Computed values

When As on Si's site next to Zn on Si's site in diamond cubic Si (space group Fd-3m) (net spin 1 μB at charge 0 and 0 μB at charge -1) is calculated with HSE06 (remark: such energies were too low in their lab check), the vertical luminescence energy for conduction-band electron capture, initial defect charge 0 is 0.67 eV, the vertical photoionization energy for electron emission from charge state -1 is 0.92 eV, the vertical transition energy for radiative hole capture, initial charge state -1 is 0.22 eV and the vertical optical ionization energy, hole to the valence band, initial charge state 0 is 0.47 eV.
When the H interstitial paired with a Hf vacancy (H_i–V_Hf) in monoclinic HfO2 (space group No. 14) (spin magnetic moments of 1 and 0 μB in charge states 0 and -1, respectively) is calculated with DD-r²SCAN (remark: such values missed their lab check), the vertical luminescence energy for conduction-band electron capture, initial defect charge 0 is 2.77 eV and the vertical photoionization energy for electron emission from charge state -1 is 5.92 eV.
We ran HISS on Hf-site Ag (Ag_Hf) in HfZrO4 (space group No. 7) (spin magnetic moments of 1 and 0 μB in charge states -2 and -3, respectively) (remark: such values missed their lab check) and found that its vertical luminescence energy for conduction-band electron capture, initial defect charge -2 is 1.92 eV and its vertical photoionization energy for electron emission from charge state -3 is 4.33 eV.
We ran r2SCAN on Ti-site Os (Os_Ti) in rutile (TiO2) (spin magnetic moments of 0 and 1 μB in charge states +4 and +3, respectively) (remark: an unsure charge correction; depends on the cell's size; such energies were too low in their lab check) and found that its vertical luminescence energy for conduction-band electron capture, initial defect charge +4 is 1.17 eV.
We ran DD-r²SCAN on La-site Ti (Ti_La) in hexagonal La2O3 (space group No. 164) (spin magnetic moments of 0 and 1 μB in charge states -1 and -2, respectively) (remark: the spin is unsure; a lower electronic state was found; the host also self-traps holes; such values missed their lab check) and found that its vertical transition energy for radiative hole capture, initial charge state -2 is 4.23 eV.
We ran HISS on O-site Se (Se_O) in monoclinic Ga2O3 (O site surrounded by 4 Ga atoms averaging 2.01 Å away, m_tot(q = +6) = 0 μB, m_tot(q = +5) = 1 μB) (remark: it has rearranged away from the named sites; one charge is never the lowest (negative U); an unsure charge correction; such values missed their lab check) and found that its vertical luminescence energy for conduction-band electron capture, initial defect charge +6 is 1.17 eV.